M-phase (P21/c) ZrO$_{2}$ (100) film with 6 layers of metal ions and vacuum on both sides, added O coverage of 1 per 28 Å² on each face, bound as peroxide; one-shot HSE06 on r2SCAN+rVV10 orbitals and geometries (remark: not checked against measurements; the k-mesh can miss a band edge); two-surface average ionization energy (IE) 8.10 eV; EA (average of both surfaces) 3.23 eV; computed band gap (counting any surface states) 4.87 eV
free-standing (112) slab of tetragonal (P42/nmc) HfO$_{2}$ with 8 cation layers, indices for (a, b, c) = (3.6, 3.6, 5.2) Å, 3 HCl(ads) per 36 Å² on each side; r2SCAN+rVV10 (remark: not checked against measurements; it may have no barrier to the lower form; sensitive to the arrangement of H; only metastable; the k-mesh can miss a band edge); two-surface average ionization energy (IE) 8.09 eV; EA (average of both surfaces) 4.03 eV; computed band gap (counting any surface states) 4.06 eV
a free-standing (001) film of 8 cation layers cut from θ (C2/m) Al2O3, indexed on a 11.8 × 2.9 × 5.6 Å cell, bare; one-shot HSE06 on r2SCAN+rVV10 orbitals and geometries (remark: not checked against measurements; the k-mesh can miss a band edge); two-surface average ionization energy (IE) 9.51 eV; EA (average of both surfaces) 4.53 eV; computed band gap (counting any surface states) 4.98 eV
antipolar o-Hf$_{0.5}$Zr$_{0.5}$O$_{2}$ (011) film (Pbca, freestanding, 8 cation layers thick), pristine surface, alternating planes of hafnium and zirconium, indexed using lattice parameters 10.0, 5.2 and 5.1 Å; one-shot HSE06 on r2SCAN+rVV10 orbitals and geometries (remark: this method missed its lab check; the k-mesh can miss a band edge); ionization energy from the bulk VBM at the surface with the higher vacuum level 7.69 eV; ionization energy from the bulk VBM at the surface with the lower vacuum level 7.64 eV
unsupported ultrathin film of rutile-phase SnO$_{2}$ (P42/mnm) consisting of 3 cation planes parallel to (110), pristine surface; one-shot HSE06 on r2SCAN+rVV10 orbitals and geometries (remark: not checked against measurements; the k-mesh can miss a band edge); two-surface average ionization energy (IE) 8.41 eV